Computed values

gaseous SnMe(OH)3⁻, doublet, anion of: trihydroxo(methyl)tin / ωB97X-D3(BJ) / max. bond angle O-Sn-O: 159 degrees